Simulation summary

Formula; Symmetry; Functional; Formation energy per atom [eV atom⁻¹]
trigonal Zr3SSe3Te2; P3m1; r2SCAN+D3(BJ); -1.45